[r2SCAN+U shifted to the HSE06 gap] SrLaFeVO6 (P1): calculated onset above band gap = 0.43 eV, onset of direct absorption at 10 per μm = 3.29 eV, direct absorption at 589 nm = 0.00 per μm, efficiency of an ideal solar cell 0.5 μm thick by direct absorption = 7.9 %
[r2SCAN] Ti2Cu4Zn3 (P-3m1, #164): energy of formation = -0.14 eV per atom
[r2SCAN] PtO (P42/mmc): sunlight absorbed by an opaque piece = 66 %, daylight through a 10 nm film = 49 %, width of hyperbolic range = 0.00 eV, mean interband ε2 from 800 to 2500 nm = 3.2
[r2SCAN] BaFeAm2S5 (I4/mcm): energy of formation = -1.82 eV per atom